Calculated properties

| Compound | Case | experimental value | Method | Remark | Computed largest gap near E_F [eV] | net spin magnetisation per cell [μB] | Largest single-site spin moment (m_max) [μB] |
|---|---|---|---|---|---|---|---|
| cubic perovskite BaZrO3 | Sc_{Zr} center, substitution level 1/8 | undoped BaZrO3 (cubic perovskite, Pm-3m): band gap = 5.3 eV | hybrid DFT (HSE06) | doubtful: the k-mesh, or the interpolation on it, may be too coarse | 4.588 | 1 | 0.070 |